HSE06 predicts that InZrAg [P63/mmc] has a wavenumber of the lowest-lying optical phonon at the Brillouin zone centre (negative if imaginary) of 58.78 cm^-1.